HSE06 gives CdMgO6Zn4 (P3) a formation energy from the elements of -1.7 eV/atom. LDA predicts that S3Sc3Se3Y (R3) (remark: doubtful: it includes the strain energy of another functional's geometry) has a formation energy from the elements of -1.9 eV/atom. LDA predicts that CaCdO2 (P4/mmm) (remark: doubtful: it includes the strain energy of another functional's geometry) has a formation energy from the elements of -2.3 eV/atom. HSE06 gives Sr3Zn4Si2 (C2/m) (remark: doubtful: it includes the strain energy of another functional's geometry) a formation energy from the elements of -0.3 eV/atom.